Calculated properties

| crystal | symmetry | method | result |
|---|---|---|---|
| CuO₅Sc₃ | Pmn2₁ | r2SCAN | formation energy -3.23 eV atom⁻¹ |
| Ir₃RhS₈Zn₂ | P4̄3m | r2SCAN | atomic volume 17.8 Å^3/atom |